{"compound": "CdBeS2", "space_group": "Pna21", "method": "r2SCAN meta-GGA", "ΔEf [eV/atom]": -0.98}
{"compound": "Sr3As4", "space_group": "Fdd2", "system": "holes", "method": "r2SCAN + spin-orbit coupling", "remark": "The undoped crystal's own electrons and holes change the coefficient by 10 μV/K or more up to 10¹⁸ per cm³ at 600 K and up to 10¹⁹ at 900 K, and the second set's often at heavier doping and lower temperature too. Those values, of which some even have their sign reversed, hang on the gap, and on giving electrons and holes the same relaxation time. r2SCAN usually makes a gap too narrow. HSE06 gives these bands a gap of 1.12 eV", "absolute Seebeck coefficient S(T = 600 K) at doping level N = 1e+18 cm⁻³ [μV K⁻¹]": 684, "absolute Seebeck coefficient S(T = 600 K) at doping level N = 1e+19 cm⁻³ [μV K⁻¹]": 499, "absolute Seebeck coefficient S(T = 600 K) at doping level N = 1e+20 cm⁻³ [μV K⁻¹]": 302, "absolute Seebeck coefficient S(T = 600 K) at doping level N = 1e+21 cm⁻³ [μV K⁻¹]": 121}